Computed values

Co4ZrY in No. 216; DFT (PBEsol); shear modulus 71 GPa; Young's modulus 189 GPa
Mn2NdGe2 in No. 139; r2SCAN meta-GGA; shear modulus 56 GPa; Young's modulus 137 GPa
NiBaN in No. 62; r2SCAN meta-GGA; shear modulus 27 GPa; Young's modulus 70 GPa
NiLiO2 in No. 15; r2SCAN+U; shear modulus 80 GPa; Young's modulus 201 GPa
cementite-type Co3C; r2SCAN meta-GGA; shear modulus 70 GPa; Young's modulus 193 GPa
Ca7Cs3Cl2F15 in No. 65; r2SCAN meta-GGA; shear modulus 24 GPa; Young's modulus 63 GPa
RhFe3O6 in No. 33; r2SCAN+U; shear modulus 62 GPa; Young's modulus 167 GPa
Sb4Po4SeS in No. 10; r2SCAN+D4; shear modulus 19 GPa; Young's modulus 47 GPa
ordered Zr0.5Ti0.5N in No. 123; r2SCAN meta-GGA; shear modulus 172 GPa; Young's modulus 427 GPa
FeCuO2 in No. 38; r2SCAN+U; shear modulus 40 GPa; Young's modulus 111 GPa
Sn2GaSb in No. 160; r2SCAN+rVV10; shear modulus 28 GPa; Young's modulus 70 GPa
CrCuF8 in No. 87; r2SCAN+U+rVV10; shear modulus 14 GPa; Young's modulus 35 GPa
Fe14W3Ta9 in No. 160; r2SCAN meta-GGA; shear modulus 110 GPa; Young's modulus 279 GPa
KCeCl3 in Pnma; r2SCAN+U; shear modulus 12 GPa; Young's modulus 29 GPa
B2O3 in P21/m; r2SCAN meta-GGA; shear modulus 174 GPa; Young's modulus 423 GPa; vs lab value: B2O3 (amorphous): shear modulus 6.4 GPa (solid-like (unrelaxed) modulus of the glass), Young's modulus 17.5 GPa
AgSbSe2 in R-3m; r2SCAN+rVV10; shear modulus 24 GPa; Young's modulus 64 GPa
Os2SrO6 in No. 162; r2SCAN meta-GGA; shear modulus 41 GPa; Young's modulus 110 GPa
Al2La in No. 131; r2SCAN meta-GGA; shear modulus 48 GPa; Young's modulus 116 GPa
MgScZrN3 in C2/m; r2SCAN meta-GGA; shear modulus 147 GPa; Young's modulus 355 GPa
ScVO3 in Pnma; r2SCAN meta-GGA; shear modulus 76 GPa; Young's modulus 203 GPa
Fe3Sc2Si in No. 194; DFT (PBEsol); shear modulus 90 GPa; Young's modulus 225 GPa
CrGeI4 in No. 10; r2SCAN+rVV10; shear modulus 9 GPa; Young's modulus 24 GPa
Ru2TiO6 in No. 136, spin-restricted; r2SCAN+U; shear modulus 96.1 GPa; Young's modulus 258 GPa
SrCd2Te2O7 in C2; r2SCAN meta-GGA; shear modulus 28 GPa; Young's modulus 72 GPa